First-principles data

| compound | symmetry | system | method | result |
|---|---|---|---|---|
| cubic In₄AsN₃ | P4̄3m, no. 215 | +1.5% strain along [001], no Poisson relaxation | DFT (LDA) | E(ε) − E(0) 1.777 meV/atom; uniaxial normal stress (compression negative) 2.133 GPa |
| rhombohedral BaHgO₂ | R3̄m, no. 166 | +2.4% strain along [11̄00], no Poisson relaxation | DFT (LDA) | E(ε) − E(0) 2.834 meV/atom; uniaxial normal stress (compression negative) 1.734 GPa |
| orthorhombic NiGe | Pnma, no. 62 | uniaxial [100] strain of -0.8% | PET-MAD-S 1.6 (machine-learned potential) | E(ε) − E(0) 0.216 meV/atom; uniaxial normal stress (compression negative) -0.649 GPa |
| rhombohedral InGaN₂ | R3m, no. 160 | -2.4% equibiaxial strain in (0001) | DFT-PBE | E(ε) − E(0) 15.41 meV/atom; mean in-plane normal stress in the tension-positive convention -7.599 GPa |